Computed values

GdYCu2O2S2 (P4mm, tetragonal)
functional: r2SCAN+SOC
magnetic anisotropy energy density: 0.16 MJ/m³
E_MAE: 0.12 meV per magnetic atom

C8H5Mn2NO8 (P-1, triclinic)
functional: r2SCAN+SOC
magnetic anisotropy energy density: 0.0065 MJ/m³
E_MAE: 0.0049 meV per magnetic atom

KGdS2 (R-3m, rhombohedral)
functional: r2SCAN+SOC
magnetic anisotropy energy density: 0.027 MJ/m³
E_MAE: 0.018 meV per magnetic atom

Ti4WCo3 (P4/mmm, tetragonal)
functional: r2SCAN+SOC
magnetic anisotropy energy density: -0.74 MJ/m³
E_MAE: -0.17 meV per magnetic atom

Zr2CoSi (Amm2)
functional: r2SCAN+SOC
magnetic anisotropy energy density: 0.049 MJ/m³
E_MAE: 0.022 meV per magnetic atom

TiNi12Ga3 (P4/mmm, tetragonal)
functional: r2SCAN+SOC
magnetic anisotropy energy density: -0.095 MJ/m³
E_MAE: -0.0096 meV per magnetic atom

YFePdSi2 (I-4m2)
functional: r2SCAN+SOC
magnetic anisotropy energy density: -0.56 MJ/m³
E_MAE: -0.29 meV per magnetic atom

Y2CoAu (Amm2)
functional: r2SCAN+SOC
magnetic anisotropy energy density: 0.25 MJ/m³
E_MAE: 0.14 meV per magnetic atom

Y2Co15Al2 (R-3m, rhombohedral)
functional: r2SCAN+SOC
magnetic anisotropy energy density: 0.35 MJ/m³
E_MAE: 0.035 meV per magnetic atom
anisotropy field Ba: 0.78 T
dimensionless magnetic hardness (κ): 0.59
theoretical maximum energy product: 247 kJ/m³

RhCu (R-3m, rhombohedral)
functional: r2SCAN+SOC
magnetic anisotropy energy density: -8.16 MJ/m³
E_MAE: -1.3 meV per magnetic atom

Ta2MnRh9 (P4/mmm, tetragonal)
functional: r2SCAN+SOC
magnetic anisotropy energy density: 0.25 MJ/m³
E_MAE: 0.27 meV per magnetic atom
anisotropy field Ba: 2.8 T
dimensionless magnetic hardness (κ): 2.53
theoretical maximum energy product: 10 kJ/m³

Sc2Fe3Si (R-3m)
functional: r2SCAN+SOC
magnetic anisotropy energy density: 0.54 MJ/m³
E_MAE: 0.097 meV per magnetic atom

Zr2VAu (P4/mmm)
functional: r2SCAN+SOC
magnetic anisotropy energy density: 0.043 MJ/m³
E_MAE: 0.021 meV per magnetic atom

Fe3GaGe2 (P6/mmm, hexagonal)
functional: r2SCAN+SOC
magnetic anisotropy energy density: -0.034 MJ/m³
E_MAE: -0.0062 meV per magnetic atom

Zr2VSi2 (P4/mbm, tetragonal)
functional: r2SCAN+SOC
magnetic anisotropy energy density: 0.099 MJ/m³
E_MAE: 0.053 meV per magnetic atom

NiRu (Pmmn, orthorhombic)
functional: r2SCAN+SOC
magnetic anisotropy energy density: 0.055 MJ/m³
E_MAE: 0.0083 meV per magnetic atom

Li2EuSiS4 (I-42m, tetragonal)
functional: r2SCAN+SOC
magnetic anisotropy energy density: -0.54 MJ/m³
E_MAE: -0.54 meV per magnetic atom

VRu3Si2 (P4/mmm, tetragonal)
functional: r2SCAN+SOC
magnetic anisotropy energy density: -0.090 MJ/m³
E_MAE: -0.043 meV per magnetic atom

CaFe2P2 (I4/mmm, tetragonal)
functional: r2SCAN+SOC
magnetic anisotropy energy density: 0.069 MJ/m³
E_MAE: 0.017 meV per magnetic atom

MnPd6Cu2 (C2/m, monoclinic)
functional: r2SCAN+SOC
magnetic anisotropy energy density: 0.52 MJ/m³
E_MAE: 0.42 meV per magnetic atom
anisotropy field Ba: 2.7 T
dimensionless magnetic hardness (κ): 1.69
theoretical maximum energy product: 45 kJ/m³

MgMn3Fe3P4 (P-6m2)
functional: r2SCAN+SOC
magnetic anisotropy energy density: 0.30 MJ/m³
E_MAE: 0.042 meV per magnetic atom
anisotropy field Ba: 0.79 T
dimensionless magnetic hardness (κ): 0.64
theoretical maximum energy product: 181 kJ/m³

MnPd3Al4 (P4/mmm)
functional: r2SCAN+SOC
magnetic anisotropy energy density: 0.13 MJ/m³
E_MAE: 0.092 meV per magnetic atom

Ni5S4 (I-42m, tetragonal)
functional: r2SCAN+SOC
magnetic anisotropy energy density: 0.042 MJ/m³
E_MAE: 0.011 meV per magnetic atom

Hf2Ti3Bi (Fmmm, orthorhombic)
functional: r2SCAN+SOC
magnetic anisotropy energy density: 0.37 MJ/m³
E_MAE: 0.093 meV per magnetic atom